crystal  symmetry  method  mean density of states in a window of roughly ±0.4 eV centred on EF [states/eV per atom]  spin polarisation of the electronic states near the Fermi level [%]  largest atomic spin magnetic moment [μB]
intermetallic MnPd6In  P4/mmm  LDA (VWN)  0.889  8.73  3.772